Sn4SeS5 [Pm] by HSE06 (remark: doubtful: it includes the strain energy of another functional's geometry) => formation energy referenced to the R-3m phases of Sn2Se3 and Sn2S3 -2.293 meV atom⁻¹
Sn4Se3S3 [P2/m] by r2SCAN (remark: doubtful: it includes the strain energy of another functional's geometry) => formation energy referenced to the R-3m phases of Sn2Se3 and Sn2S3 7.521 meV atom⁻¹